{"compound": "Mn2CuAs2O8", "space_group": "P-1", "system": "(001)-oriented surface, 12.3 Å thick film", "method": "r2SCAN", "E_vac − E_VBM [eV]": 5.83}
{"compound": "NaLiBe2As2 (sodium lithium beryllium arsenide)", "space_group": "P-3m1", "method": "r2SCAN", "E_f [eV per atom]": -0.55}
{"compound": "ordered InSe0.75S0.25", "space_group": "Pm", "system": "free-standing 2D crystal, 1 ML", "method": "r2SCAN+rVV10", "remark": "doubtful: it includes the strain energy of another functional's geometry", "E_f [eV per atom]": -0.62}
{"compound": "Ta2Co6B (tantalum cobalt boride)", "space_group": "Fm-3m", "system": "C_B defect, on 1 of 4 sublattice sites", "method": "r2SCAN+rVV10", "remark": "doubtful: the average over energy may be far from the value at the Fermi level itself, and can even change the other way", "spin polarization near the Fermi level [%]": -27.47}
{"compound": "intermetallic Ti2W3", "space_group": "R-3m", "system": "(0001)-oriented surface, 9.1 Å thick film", "method": "PBEsol", "density of states N(E) averaged over approximately E_F ± 0.2 eV [states/eV per atom]": 1.272}
{"compound": "Mg2PbSnSe4 (magnesium lead tin selenide)", "space_group": "Pmm2", "system": "neutral Vac_Se defect (site 2 of 4), 32-atom cell, μ_i = μ_i(pure element)", "method": "PET-OMat-S (machine-learned potential)", "defect formation energy [eV]": 2.33}
{"compound": "Ca2MgHg3O6 (calcium magnesium mercury oxide)", "space_group": "C2/m", "method": "HSE06", "E_f [eV per atom]": -1.67}
{"compound": "Mg2Cd2STe3", "space_group": "Cm", "method": "PET-OMAD-S+D3(BJ) (machine-learned potential)", "E_f [eV per atom]": -0.63}